LAK on r²SCAN geometries predicts that an O atom (bonded to 1 Ga and 2 Zn; 3.27 Å from the defect) at interstitial H (charge -1; as a hydroxyl; nearest metals Zn at 2.4 Å, Ga at 2.4 Å, Ga at 2.5 Å, Ga at 2.6 Å and In at 2.7 Å) in InGaZnO₄ in a low-density amorphous state at 5.53 g/cm³ (remark: such values missed their lab check; a learned potential made the glass; metals trap two of the electrons, and in HSE06 such forms are almost never as stable as charge +1; includes a lasting rearrangement of the glass) has an electric quadrupole coupling constant C_Q of the O-17 nucleus of 3.83 MHz.